First-principles data

LiKSeO4 [Imm2] was studied in RS-DDH, where its theoretical band gap equals 8.6 eV. La6Ru2Zn [C2/m] was studied in DFT-r2SCAN, where its density of states within about 0.4 eV of the Fermi level equals 0.953 states/eV per atom. Within Stillinger-Weber (force field), Cd4ZnSeS4 [P1] is found to have a shear modulus (Hill average) of 38.67 GPa, a Young's modulus (Hill average) of 96.51 GPa, a highest zone-centre vibration of the computed cell of 421.6 cm⁻¹, an energy of mixing from ZnCd4Se5 and ZnCd4S5 in the I-4 structure of 3.051 meV/atom, a Poisson's ratio (Hill average) of 0.248 and a longitudinal speed of sound in a polycrystal of 4.841 km/s. Within DFT-r2SCAN, the (010) surface of Mn5Ga6 [Immm] (9.2 Å film) is found to have a density of states within about 0.2 eV of the Fermi level of 0.518 states/eV per atom, a spin polarisation near the Fermi level of -40.73 % and a largest spin moment on one atom of 4.152 μB. Within DFT-HSE06, a N_C center (next to 6 Ti) in Ti2Nb4TaC7 [R-3m] (4.76% N doping) is found to have a density of states within about 0.4 eV of the Fermi level of 0.259 states/eV per atom. Zr2Cu4TeS5 [Cm] was studied in DFT-PBEsol, where its energy of formation equals -0.8 eV/atom. Mo3As2P [R32] was studied in SevenNet-l3i5 (machine-learned potential), where its bulk modulus equals 163 GPa. Within rVV10, a V_Mo^× center (next to 2 S, 1 Se and 3 Te) in Mo4S2Se3Te3 [P1] (relative to the pure elements, supercell of 24 atoms) (remark: doubtful: it relaxed to a cell whose proportions differ from the given one's by over 8%) is found to have a defect formation energy of 3.3 eV. Within DFT-HSE06, the (10-11) facet of Ti2Se3 [R-3c] (t_film = 7.8 Å) (remark: doubtful: it includes the strain energy of another functional's geometry) is found to have a surface energy of 0.9 J/m2. A Zr_In center (site 2 of 2) in InSb-IV [Cmcm] (site fraction 1/12) was studied in DFT (LDA), where its density of states within about 0.4 eV of the Fermi level equals 0.427 states/eV per atom. The (10-11) facet of Al3Co2 [R-3m] (t_film = 7.1 Å) was studied in DFT-PBEsol, where its work function equals 4.4 eV. Within PBEsol+DMFT, BiNiLaBaO6 [Cm] is found to have a largest lasting moment of a d shell in the paramagnet of 0.205 μB and a largest instantaneous moment of a d shell of 1.278 μB. Within DFT-r2SCAN, a V_Si^× center (site 6 of 7) in SnSi7C2 [Cm] (30-atom simulation cell) is found to have a mean outward shift of the defect site's first shell of neighbours of -0.228 Å and a largest shift of a host atom of 0.528 Å. Within HSE03, ZnPdIr2Sc4 [R-3m] is found to have a density of states within about 0.4 eV of the Fermi level of 0.441 states/eV per atom. Within DFT-PBEsol, Ta3WMo2 [P4/mmm] is found to have an elastic constant C33 of 397.3 GPa, an elastic constant C44 of 67.15 GPa, a Poisson's ratio (Hill average) of 0.352, a longitudinal speed of sound in a polycrystal of 4.824 km/s, a transverse speed of sound in a polycrystal of 2.303 km/s and an elastic Debye temperature of 303.6 K. Within optB88-vdW, a neutral B interstitial in LaTiGe3 [P63/mmc] (30-atom cell) is found to have a density of states within about 0.4 eV of the Fermi level of 0.427 states/eV per atom. Within DFT-HSE06, the (100) facet of Zn2Ni5As [I4/mmm] (t_film = 5.4 Å) (remark: doubtful: it includes the strain energy of another functional's geometry) is found to have a surface energy of 1.6 J/m2. Within DFT-r2SCAN, the (11-20) facet of K6O2Se [P-31m] (t_film = 13.8 Å) is found to have a surface energy of 0.3 J/m2. A Hg_Na center (site 2 of 2) in InYNa2I6 [R3] (site fraction 1/6) was studied in DFT-PBEsol (remark: doubtful: the moment doesn't fit the electron count, so bands are partly filled on this k-mesh), where its net spin moment of the cell equals 0.778 μB and its largest spin moment on one atom equals 0.283 μB. A La_Y center in Zn4Sc2YMg [R-3m] (25% La doping) was studied in DFT-HSE06, where its density of states within about 0.4 eV of the Fermi level equals 0.509 states/eV per atom. The (10-11) facet of GaAg2Ca4 [R-3m] (t_film = 13.1 Å) was studied in DFT-HSE06, where its work function equals 2.7 eV. Zr2CaSrO6 [Pmn2_1] was studied in DFT-HSE06 (remark: doubtful: it includes the strain energy of another functional's geometry), where its energy of mixing from SrZrO3 and CaZrO3 in the Pnma structure equals 7.823 meV/atom. Within DFT-HSE06, Pt10SeS7 [P1] is found to have a density of states within about 0.4 eV of the Fermi level of 0.233 states/eV per atom. Within DFT-r2SCAN, CuSbTe [P2_13] is found to have a lattice constant a of 6.549 Å. Within DFT-PBEsol, SnMg2SiAs4 [I-4] is found to have a lowest optical phonon at the zone centre (negative if imaginary) of 62.90 cm⁻¹. Within DFT (LDA), AlLiK2P2 [Ibam] is found to have a hole mass (harmonic mean over directions) of 2.089 m_e. The (100) facet of In5Ni2Zr [I4/mmm] (t_film = 6.5 Å) was studied in DFT (LDA), where its density of states within about 0.2 eV of the Fermi level equals 0.605 states/eV per atom. Within MS-PBEl, the (10-10) facet of NiAs-type CoS [P6_3/mmc] (t_film = 5.7 Å) is found to have a theoretical band gap of 0.0 eV. CdCaBaSb2 [Cmc2_1] was studied in r2SCAN+D3(BJ)-ATM (remark: doubtful: it includes the strain energy of another functional's geometry), where its energy of formation equals -1.1 eV/atom. A Bi_Sn center in SnCdCu2Se3Te [P1] (site fraction 1/5) was studied in DFT-HSE06, where its theoretical widest gap near the Fermi level equals 0.929 eV and its theoretical gap between filled and empty levels equals 0.000 eV. Within r2SCAN+rVV10, a sheet of TaMn2S6 [C2/m] (1 layer) is found to have a cleavage energy of 0.3 J/m2. A 2D form of Mo2SSe2Te [Cm] (layer number N = 1) was studied in PET-OMat-S+D3(BJ) (machine-learned potential), where its cleavage energy equals 0.5 J/m2.